{"compound": "CoFe3Mn", "space_group": "Imm2, No. 44", "method": "PBEsol", "remark": "doubtful", "unit-cell edge length a [Å]": 2.412, "unit-cell parameter b [Å]": 3.485, "lattice constant c [Å]": 12.10, "D_calc [g/cc]": 9.191, "mean nearest-neighbor separation [Å]": 2.409, "minimum nearest-neighbour distance [Å]": 2.403}